DFT results

## Mo2 S3 Te5 V2 [P3m1, #156], Sb_Mo center (site 1 of 2), 1 in 6
HSE06 results
highest spin moment of any atom: 1.714 μB

## L12 AuCu3 [Pm-3m]
WC results
mean density of states in a window of roughly ±0.4 eV centred on E_F: 0.285 states/eV per atom

## Al1 Co2 Ta1 [Fm3̄m, #225], Ca_Ta center, 1 in 8
r2SCAN+rVV10 results
mean density of states in a window of roughly ±0.4 eV centred on E_F: 0.280 states/eV per atom
degree of spin polarisation around E_F: 90.56 %
net μ_spin per cell: 13 μB
highest spin moment of any atom: 1.079 μB

## Ga6 In1 Mg6 Tl3 [C2, #5]
r2SCAN results
remark: doubtful: it includes the strain energy of another functional's geometry
ΔE_f: -0.01 eV atom⁻¹